{"formula": "GeMo4Si2V", "sg": "I4/mcm, tetragonal", "case": "(101) surface plane, 6.5 Å thick film", "xc": "BLYP", "work function φ [eV]": 3.7}
{"formula": "Ir8Pt", "sg": "I4/mmm", "case": "(100) surface, 16.3 Å film", "xc": "r2SCAN+rVV10", "work function φ [eV]": 5.0}
{"formula": "IrZn8", "sg": "I4/mmm", "xc": "PET-MAD-S 1.6 (machine-learned potential)", "E_form [eV atom⁻¹]": -0.1}
{"formula": "La2PdAu3Ge4 (lanthanum palladium gold germanide)", "sg": "P4mm, tetragonal", "case": "point defect Pt_Au (5-fold site), 1 out of 12", "xc": "HSE06", "electronic DOS in a window of about ±0.4 eV centered on the Fermi energy [states/eV per atom]": 0.319}
{"formula": "monoclinic digallium trisulfide", "case": "point defect Au_Ga (site 1 of 2), 1 out of 24", "xc": "HSE06", "substitution energy E_sub [eV]": 3.9}
{"formula": "Sn5SiGe6", "sg": "P1", "case": "Ga substituting for Sn (next to 3 Ge and 1 Sn), 1 in 10", "xc": "HSE12s", "electronic DOS in a window of about ±0.4 eV centered on the Fermi energy [states/eV per atom]": 0.137}
{"formula": "Li-Al-Cu compound Li3AlCu12", "sg": "Im-3m, cubic", "xc": "vdW-DF3-opt1", "remark": "doubtful: it includes the strain energy of another functional's geometry", "mixing energy relative to LiCu3 and AlCu3 in the Pm-3m structure [meV per atom]": -8.498}
{"formula": "Mg-La-Y-Ag compound Mg3La2YAg3", "sg": "Amm2, orthorhombic", "xc": "PBEsol", "remark": "doubtful", "mixing energy relative to MgLaAg and MgYAg in the P-62m structure [meV per atom]": 7.256}